PBE predicts that CoNiAl2 (space group P2/m) has a formation energy of -0.3 eV/atom. r2SCAN predicts that GeO8Si3 (space group Pmmm) has a volume of 8 Å³/atom. r2SCAN predicts that Pb2SeTe (space group Cm) has a density of 7.967 g/cm³, a mean distance to the nearest neighbour of 3.050 Å, a lattice constant a of 14.94 Å, a lattice constant b of 4.493 Å, a lattice constant c of 12.83 Å and a β of the conventional cell of 115.6 °. HSE06@PBE predicts that SeTeZn2 (space group P3m1) (applied [11-20]–[1-100] shear of +3%) has a theoretical band gap of 1.1 eV. As measured, unstrained ZnSe0.5Te0.5 (alloy, F-43m) has a band gap of 2.3 eV. PBE+U gives AlCo2InO5 (space group P63/mmc) a net magnetic moment of 0.0 μB/atom. PBEsol predicts that BaZnFeH6 (space group F-43m) (remark: doubtful) has a hole mass (harmonic mean over directions) of 6.023 m_e. PBEsol gives Ni7Au (space group Fm-3m) (+1.5% shear strain between [110] and [001]) a net magnetic moment of 0.5 μB/atom. non-SCC DFTB+LJ (tight binding) predicts that hexagonal boron nitride (remark: doubtful) has a hole mass (harmonic mean over directions) of 0.936 m_e. PBE0@PBE predicts that InAlSb2 (space group P-4m2) has a theoretical band gap of 1.8 eV. GLLB-SC predicts that a two-dimensional crystal of BiSbSnTe4 (+1.5% equibiaxial in-plane strain) has a mean electron effective mass of 0.13 m_e. WC gives lanthanum cobalt oxide (space group Imma) ((010) in-plane biaxial strain of -4.5%) a density of states within about 0.2 eV of the Fermi level of 0.486 states/eV per atom, a spin polarisation near the Fermi level of -42.12 % and a largest spin moment on one atom of 0.760 μB. revTPSS gives maldonite (Au2Bi) a density of states within about 0.2 eV of the Fermi level of 0.229 states/eV per atom.